First-principles data

r2SCAN gives the point defect Al_C in 3C-SiC (remark: this charge state isn't settled) a nearest-neighbour Al–Si distance, charge state +2 of 2.25 Å and an aluminum displacement from the lattice site in the +2 charge state of 0.01 Å.